DFT results

Q: What does r²SCAN+rVV10 give for ZnIn₂As₂I₂ [Pmn2₁]?
A: The formation energy per atom is -0.43 eV per atom.

Task: estimate the PBEsol result for MgNi₄H₄ [I4/m].
Answer: crystallographic density Dx 6.57 g/cm³, energy above the convex hull of competing phases 17 meV atom⁻¹ and DOS at EF 0.37 per eV per atom